First-principles data

CuPt-ordered GaInSb2 [R3m, rhombohedral], +1.2% uniaxial strain parallel to [0001]
functional: SevenNet-0 (machine-learned potential)
elastic strain energy: 0.609 meV atom⁻¹
uniaxial tensile stress (negative in compression): 0.481 GPa

Mg2MnSe3 [C2/m], +2% biaxial strain in the (100) plane
functional: PET-OMat-S (machine-learned potential)
elastic strain energy: 6.409 meV atom⁻¹
direction-averaged in-plane stress σip (positive for tension): 2.432 GPa

SnSi11 [Cm], +3% biaxial strain in the (001) plane, other dimensions held
functional: GFN1-xTB (tight binding)
elastic strain energy: 20.81 meV atom⁻¹
direction-averaged in-plane stress σip (positive for tension): 4.430 GPa

α-quartz SiO2 [P3_221, trigonal], ε_biax = -0.5% in the (0001) plane
functional: Tersoff (force field)
elastic strain energy: 0.227 meV atom⁻¹
direction-averaged in-plane stress σip (positive for tension): -0.531 GPa

HgCs2O2 [I4/mmm, tetragonal], ε_biax = +1% in the (001) plane
functional: PBE
elastic strain energy: 0.275 meV atom⁻¹
direction-averaged in-plane stress σip (positive for tension): 0.243 GPa

CuPt3 [Pmmm, orthorhombic], +2.4% uniaxial strain parallel to [001]
functional: MEAM (force field)
elastic strain energy: 3.175 meV atom⁻¹
uniaxial tensile stress (negative in compression): 2.859 GPa

Sn2ZrTiO6 [Pmm2], +3% uniaxial strain along [010], other dimensions held
functional: r2SCAN
elastic strain energy: 6.896 meV atom⁻¹
uniaxial tensile stress (negative in compression): 5.612 GPa

zinc-blende AlP [F-43m], +1.6% biaxial strain in the (110) plane
functional: GFN1-xTB (tight binding)
elastic strain energy: 4.570 meV atom⁻¹
direction-averaged in-plane stress σip (positive for tension): 2.110 GPa

Ti3Sr2BaO9 [P-3m1, trigonal], ε_biax = -0.5% in the (0001) plane
functional: rigid-ion Morse (force field)
elastic strain energy: 0.705 meV atom⁻¹
direction-averaged in-plane stress σip (positive for tension): -1.889 GPa

Cu2AgCo [C2/m, monoclinic], ε_biax = +1% in the (001) plane
functional: MACE-MPA-0 (machine-learned potential)
elastic strain energy: 1.377 meV atom⁻¹
direction-averaged in-plane stress σip (positive for tension): 1.618 GPa

ZnMgAl4O8 [F-43m, cubic], +2% (111) biaxial strain, out-of-plane dimension fixed
functional: SevenNet-l3i5 (machine-learned potential)
elastic strain energy: 10.74 meV atom⁻¹
direction-averaged in-plane stress σip (positive for tension): 8.452 GPa

GeSi2O6 [C2], +2% biaxial strain in the (001) plane, other dimensions held
functional: PET-MAD-S 1.6 (machine-learned potential)
elastic strain energy: 2.862 meV atom⁻¹
direction-averaged in-plane stress σip (positive for tension): 1.726 GPa